Calculated properties

Ba2CuAg in Pmc21 by r2SCAN => main component V_zz of the EFG tensor at Cu 3.33 ×10²¹ V/m², Cu quadrupolar asymmetry parameter η_Q 0.87, magnitude of e²qQ/h at the Cu site 17.7 MHz, highest Cu NQR frequency 9.89 MHz, main component V_zz of the EFG tensor at Ag 7.28 ×10²¹ V/m², Ag quadrupolar asymmetry parameter η_Q 0.90
Hf1 Pd2 Y1 in P4/mmm, No. 123 by r2SCAN => main component V_zz of the EFG tensor at Pd -5.89 ×10²¹ V/m², Pd quadrupolar asymmetry parameter η_Q 0.00, magnitude of e²qQ/h at the Pd site 94.0 MHz, highest Pd NQR frequency 28.2 MHz